Calculated properties

At the DFT-r2SCAN level, the (110) surface of SrB4O7 (Pmn21) shows a surface formation energy of 1.1 J/m².
At the r2SCAN+U level, Li3Co2FeO6 (No. 12) shows a mass density of 4.99 g/cm3 and a ΔE vs. competing phases of 76 meV per atom.